Simulation summary

tetragonal Ta5Se2 (tantalum selenide) [#139]
functional: optB86b-vdW
magnetization M: 0.0 μB per atom

cubic ZrSi (zirconium monosilicide) [#225]
functional: r2SCAN
magnetization M: 0.0 μB per atom

Y3Zn2Al2Ge4As [P2/m]
functional: r2SCAN
magnetization M: 0.0 μB per atom

Rb2NaBiF6 [C2/m]
functional: r2SCAN
magnetization M: 0.0 μB per atom

cubic Yb2OsH6 (ytterbium osmium hydride) [#225]
functional: r2SCAN
magnetization M: 0.0 μB per atom

tetragonal intermetallic LiNbGa2 [#123]
functional: r2SCAN
magnetization M: 0.0 μB per atom

La2BiFe3O9 [P3c1]
functional: r2SCAN+U
magnetization M: 0.0 μB per atom

wurtzite beryllium telluride
functional: HSE06+D3
magnetization M: 0.0 μB per atom

tetragonal intermetallic TiOsIr2 [#123]
functional: r2SCAN
magnetization M: 0.0 μB per atom

cubic CuAl5S8 (copper aluminum sulfide) [#216]
functional: r2SCAN
magnetization M: 0.0 μB per atom

tetragonal intermetallic Mn5Ga2Al [#139]
functional: r2SCAN
magnetization M: 0.0 μB per atom

trigonal As8Ba3Ga2KMn6 [#164]
functional: r2SCAN
magnetization M: 0.0 μB per atom

triclinic Ca4CrIrO12V2 [#2]
functional: r2SCAN+U
magnetization M: 0.0 μB per atom

triclinic Ti3SnO7 (titanium tin oxide) [#2]
functional: r2SCAN
magnetization M: 0.0 μB per atom

cubic intermetallic MgAuZn2 [#216]
functional: r2SCAN
magnetization M: 0.0 μB per atom

orthorhombic GaGeN3Zn [#33]
functional: HSE06
magnetization M: 0.0 μB per atom

hexagonal Mo3S6Se2W [#187]
functional: HSE06+D3
magnetization M: 0.0 μB per atom

LuYGaSbO7 [C2/c]
functional: r2SCAN
magnetization M: 0.0 μB per atom

SrCa3Al16O28 [P2]
functional: r2SCAN
magnetization M: 0.0 μB per atom

trigonal C2Hf2N4NbTi3 [#164]
functional: PBEsol
magnetization M: 0.0 μB per atom

MgPtTeO6 [P42nm]
functional: HSE06
magnetization M: 0.0 μB per atom

tetragonal SrTe3 (strontium telluride) [#113]
functional: r2SCAN+rVV10
magnetization M: 0.0 μB per atom

tetragonal BaOs4Si4 (barium osmium silicide) [#87]
functional: r2SCAN
magnetization M: 0.0 μB per atom

stannite Ag2CdGeSe4
functional: r2SCAN
magnetization M: 0.0 μB per atom